Task: estimate the LAK result for MgZn2O3 [I4/mmm] (+0.75% biaxial strain in the (001) plane).
Answer: average volume per atom 10 Å^3/atom